DFT results

Crystal, Symmetry, System, Theory, Remark, Result
Cr₂Sn, #139, -, PBEsol, -, density of states within about 0.2 eV of the Fermi level 0.838 states/eV per atom; mean Fermi velocity 3.219 10⁵ m/s; shear modulus (Hill average) 89.12 GPa; Young's modulus (Hill average) 231.6 GPa; elastic constant C11 317.7 GPa; elastic constant C12 111.3 GPa
ScNiC₂, #38, -, vdW-DF-C09, -, density of states within about 0.2 eV of the Fermi level 0.370 states/eV per atom; mean Fermi velocity 2.997 10⁵ m/s
Cu3Au-type Pt₃Cd, -, -, rSCAN, -, density of states within about 0.2 eV of the Fermi level 0.921 states/eV per atom
copper (Cu), #225, -2% uniaxial deformation along [001], HSE06, -, density of states within about 0.2 eV of the Fermi level 0.223 states/eV per atom; mean Fermi velocity 14.54 10⁵ m/s
AuInSb2, Pmm2, -, PBEsol, -, "density of states within about 0.2 eV of the Fermi level 0.463 states/eV per atom; mean Fermi velocity 8.245 10⁵ m/s; Drude plasma energy (mean over directions) 7.582 eV; resistivity times mean free path, ρλ (mean over directions) 9.863 10⁻¹⁶ Ω m²"
antiperovskite Sc3InN, Pm-3m, -3.6% uniaxial strain along [110], optB88-vdW, -, "density of states within about 0.2 eV of the Fermi level 0.474 states/eV per atom; energy relative to the unstrained cell 15.59 meV/atom; uniaxial stress, positive in tension -7.978 GPa"
TaRh, Pmma, -, HISS, -, density of states within about 0.2 eV of the Fermi level 0.577 states/eV per atom; mean Fermi velocity 5.550 10⁵ m/s
CaCu₂Au₃, #191, cell parameters taken from CaCu₂Zn₃, vdW-DF2, -, density of states within about 0.2 eV of the Fermi level 0.318 states/eV per atom
Hf₂AlSi₂, #71, ε_biax = -1.6% in the (010) plane, r2SCAN, -, "density of states within about 0.2 eV of the Fermi level 0.376 states/eV per atom; energy relative to the unstrained cell 7.500 meV/atom; mean in-plane stress, positive in tension -4.530 GPa"
VC2, P6/mmm, on the lattice of VB2, LDA, -, density of states within about 0.2 eV of the Fermi level 0.672 states/eV per atom; mean Fermi velocity 5.346 10⁵ m/s; largest spin moment on one atom 0.000 μB
L10 TaIr, -, -, r2SCAN, -, "density of states within about 0.2 eV of the Fermi level 0.705 states/eV per atom; mean Fermi velocity 6.581 10⁵ m/s; Drude plasma energy (mean over directions) 7.607 eV; Drude plasma energy (in the basal plane) 7.627 eV; Drude plasma energy (along c) 7.567 eV; resistivity times mean free path, ρλ (mean over directions) 6.481 10⁻¹⁶ Ω m²"
Ag₂CuAl₃, #164, -, HSE06, -, density of states within about 0.2 eV of the Fermi level 0.325 states/eV per atom
HfMnAuRh, #216, -, PBEsol, -, density of states within about 0.2 eV of the Fermi level 0.728 states/eV per atom; mean Fermi velocity 5.096 10⁵ m/s; spin polarisation near the Fermi level -21.96 %; elastic constant C11 161.5 GPa; elastic constant C12 171.2 GPa; elastic constant C44 61.70 GPa
NbS, P-6m2, -, GW (G₀W₀@PBE), -, density of states within about 0.2 eV of the Fermi level 0.609 states/eV per atom; mean Fermi velocity 6.064 10⁵ m/s
MnPt2Ni2, C2/m, -, PBEsol, not the ground state, density of states within about 0.2 eV of the Fermi level 1.405 states/eV per atom; spin polarisation near the Fermi level -10.97 %; shear modulus (Hill average) 83.33 GPa; Young's modulus (Hill average) 220.6 GPa; largest spin moment on one atom 3.316 μB; Poisson's ratio (Hill average) 0.324
cobalt monosilicide (CoSi), #62, -, v2-sregTM, -, density of states within about 0.2 eV of the Fermi level 0.510 states/eV per atom
Zr₂PdNiZn₂In₂, #115, -, HSE06, -, density of states within about 0.2 eV of the Fermi level 0.294 states/eV per atom
Y₂PtAu, #123, cell parameters taken from Ca₂PtAu, r2SCAN, doubtful, density of states within about 0.2 eV of the Fermi level 0.665 states/eV per atom; mean Fermi velocity 5.792 10⁵ m/s
Sr₂PdCuN, #123, -, MS-B86bl, -, density of states within about 0.2 eV of the Fermi level 0.213 states/eV per atom
OsGa, #221, -, HISS, -, density of states within about 0.2 eV of the Fermi level 0.592 states/eV per atom; mean Fermi velocity 7.391 10⁵ m/s
SrMg₂SnSi, #107, -, LDA, doubtful, density of states within about 0.2 eV of the Fermi level 0.370 states/eV per atom
YAl2Ge2, P-3m1, -, r2SCAN+rVV10, -, density of states within about 0.2 eV of the Fermi level 0.296 states/eV per atom
Sn2GeSi, Pmm2, at 1 GPa, HSE06, -, density of states within about 0.2 eV of the Fermi level 0.014 states/eV per atom
WRh, #51, -, HISS, -, density of states within about 0.2 eV of the Fermi level 0.554 states/eV per atom; mean Fermi velocity 6.219 10⁵ m/s
W₃Rh₂Pt, #156, -, r2SCAN, -, "density of states within about 0.2 eV of the Fermi level 0.873 states/eV per atom; Drude plasma energy (mean over directions) 5.666 eV; Drude plasma energy (in the basal plane) 6.548 eV; Drude plasma energy (along c) 3.250 eV; resistivity times mean free path, ρλ (mean over directions) 7.769 10⁻¹⁶ Ω m²; resistivity times mean free path, ρλ (in the basal plane) 6.016 10⁻¹⁶ Ω m²"
Ni₂CuSn, #139, ε_biax = +1% in the (001) plane, WC, -, density of states within about 0.2 eV of the Fermi level 0.597 states/eV per atom; mean Fermi velocity 5.070 10⁵ m/s
La₃In₂, #139, -, optB88-vdW, -, density of states within about 0.2 eV of the Fermi level 1.341 states/eV per atom
Y₂PtSi, #38, -, LDA, -, density of states within about 0.2 eV of the Fermi level 0.670 states/eV per atom; mean Fermi velocity 3.013 10⁵ m/s
SrMgGaAl2, Imm2, -, HISS, -, density of states within about 0.2 eV of the Fermi level 0.215 states/eV per atom
Ca₂PdZnP₂, #187, -, SCAN, -, density of states within about 0.2 eV of the Fermi level 0.376 states/eV per atom
Sc₂RuIn, #123, P = 4.5 GPa, mBEEF, -, density of states within about 0.2 eV of the Fermi level 0.345 states/eV per atom; mean Fermi velocity 5.754 10⁵ m/s
MoZr₂N, #71, -, HSE06, -, density of states within about 0.2 eV of the Fermi level 0.544 states/eV per atom; mean Fermi velocity 3.523 10⁵ m/s